r2SCAN+rVV10 on rescaled r2SCAN geometries run on V (vanadium) [Im-3m], B_i, lowest-energy site, B coordinated by 6 V, relative to α-rhombohedral B (remark: the same calculation in r2SCAN missed its lab check on heats of solution; run without spin, though r2SCAN would give the crystal moments) finished: heat of solution without zero-point correction = 0.05 eV